Computed values

Formula  Symmetry  System  Functional  Calculated band gap [eV]
In5P2Bi2Sb  C2, #5  -  PBEsol+D3  0.00
La3Au2Ga2  C2/m, #12  -  GGA-PBEsol  0.00
SnTeS4  P-1  +1% biaxial strain in the (100) plane, other dimensions held  GW (G0W0 from r²SCAN)  1.59
ScBiS3  P21/m, #11  -  HSE06  1.89
CF4 phase II  -  biaxially strained by +1.5% in the (001) plane, cell otherwise fixed  HSE06+D3  11.74
Mg2CrN3  C2/c  on the lattice of Mg2WN3  HSE06  1.13
C10H15N3O8  P1, #1  at 4 GPa  DD-RSH-CAM  7.64
IrCuZnGa  I-4m2, #119  -  HSE06  0.00